DFT results

## TiAl₃Cu₁₂ in No. 42
PET-MAD-S 1.6 (machine-learned potential) results
formation energy: -0.16 eV per atom